Computed values

Compound & Case & Method & Remark & Hirshfeld moment of In [μB] & Net spin moment [μB] \\
\hline
indium adatom on freestanding polycrystalline-type graphene with a 21.8° tilt grain boundary of pentagon-heptagon (5-7) dislocations & relaxed adsorption geometry & r2SCAN+rVV10 & the spin state depends on the k-mesh & 0.01 & 0.49 \\
single In atom on S-deficient freestanding monolayer 1T-HfS₂, with a closest pair of S atoms removed from the top and bottom surfaces & at the saddle point for penetration through the sheet & r2SCAN+rVV10 & the spin state depends on the k-mesh & 0.37 & 3 \\
single In adatom on a free-standing pristine 1T-HfSe₂ monolayer & relaxed adsorption geometry & r2SCAN+rVV10 & the spin state depends on the k-mesh & 0.00 & 1 \\
one In atom on free-standing monolayer 1T-ZrS2 with one S vacancy in the upper face & at the transition state for passing through & r2SCAN+rVV10 & the spin state depends on the k-mesh; the saddle is unconfirmed & 0.01 & 1 \\